Computed values

According to r2SCAN, In4AgCu (space group #140) has an Im ε_inter at ħω = 0.5 eV of 112, an Im ε_inter at ħω = 0.75 eV of 56, an Im ε_inter at ħω = 1 eV of 49, an Im ε_inter at ħω = 1.25 eV of 49, an Im ε_inter at ħω = 1.5 eV of 44 and an Im ε_inter at ħω = 2 eV of 25.

At the r2SCAN level, Rh2TmGe2 (space group #139) shows an Im ε_inter at ħω = 0.5 eV of 47, an Im ε_inter at ħω = 0.75 eV of 39, an Im ε_inter at ħω = 1 eV of 30, an Im ε_inter at ħω = 1.25 eV of 24, an Im ε_inter at ħω = 1.5 eV of 20 and an Im ε_inter at ħω = 2 eV of 16.

At the r2SCAN+rVV10 level, TaNbCSe2 (space group P3m1) shows an Im ε_inter at ħω = 3 eV of 13 and an Im ε_inter at ħω = 5 eV of 11.

According to r2SCAN, InZn5Zr6 (space group #71) has an Im ε_inter at ħω = 0.5 eV of 34, an Im ε_inter at ħω = 0.75 eV of 32, an Im ε_inter at ħω = 1 eV of 28, an Im ε_inter at ħω = 1.25 eV of 26, an Im ε_inter at ħω = 1.5 eV of 28 and an Im ε_inter at ħω = 2 eV of 26.